Computed values

r²SCAN run on W4NiIr5Co6 (P1, no. 1), near pair finished: shortest Ni–Ni distance = 2.607 Å
PBEsol run on Fe11Ni2Co2Pt (P1, no. 1), near pair finished: shortest Ni–Ni distance = 2.513 Å
r²SCAN run on Zr6NiSi5 (P-1), far pair finished: shortest Ni–Ni distance = 4.397 Å